DFT results

| Crystal | Space group | Method | Result |
|---|---|---|---|
| La6Ni3Ag | P2_1/m, No. 11 | r²SCAN | magnetization 0.022 T; spin polarization of the density of states at the Fermi level -2 % |
| BaZn2Si2O7 | Cmcm, No. 63 | r²SCAN | magnitude of the Zn quadrupole coupling constant 3.39 MHz; highest-frequency Zn NQR line 0.919 MHz; electric field gradient (EFG) Vzz at silicon nuclei 3.11 ×10²¹ V/m²; EFG asymmetry (Si) 0.59 |
| BaGeTe2 | C2/c | r²SCAN+rVV10 | electron effective mass along a direction 15° from [100] 0.37 m_e; electron mass parallel to the b-axis 0.56 m_e; electron effective mass in a direction tilted 15 degrees from the perpendicular to the ab plane 2.4 m_e |
| YMg7 | P-6m2, No. 187 | r²SCAN | avg. Bader vol. (Y) 50.0 Å^3; avg. Bader vol. (Mg) 20.6 Å^3 |
| La6RhGe2S14 | P1, No. 1 | r²SCAN | me* at 6° from the (100) plane normal 1.8 m_e; me* at 2° from b 2.1 m_e; electron effective mass in a direction tilted 7 degrees from the perpendicular to the ab plane 7.5 m_e |
| PdPtGe2 | Pmn2_1, No. 31 | r²SCAN | ΔHf -0.46 eV/atom |
| LaSc2Ga4 | Immm | r²SCAN | ΔHf -0.70 eV/atom |
| ordered SrIn2.5Al1.5 | P-4m2, No. 115 | r²SCAN | maximum ρλ over the transport axes 105 ×10⁻¹⁶ Ω m² |
| Au3Ge4 | C2/m, No. 12 | r²SCAN | unscreened Drude ħω_p 5.52 eV; minimum principal-axis bare plasma energy ħω_p,min 5.07 eV; lowest-energy plasmon 13.97 eV; plasmonic quality factor −ε1/ε2 at 633 nm 0.60; solar absorptivity of the opaque material 29 %; visible light transmittance of a 10 nm film 17 % |
| Ag6AuZn5 | Immm, No. 71 | r²SCAN | mean Bader charge on silver atoms -0.19 e; mean Bader charge on gold atoms -0.53 e; mean Bader charge on zinc atoms 0.33 e |
| Tl2GaTiCl6 | P-1 | r²SCAN+U+rVV10 | opposite-spin valence band edge below the VBM 0.63 eV; conduction band edge splitting ΔEc between spin channels 0.64 eV |
| NaBC4O8 (sodium bis(oxalate)borate) | Cmcm, No. 63 | r²SCAN | shear modulus μ 13.8 GPa; modulus of elasticity 34.5 GPa; Poisson's ratio ν 0.25; density ρ 2.15 g/cm^3; inverse volume compressibility 19.2 GPa; universal anisotropy 4.5 |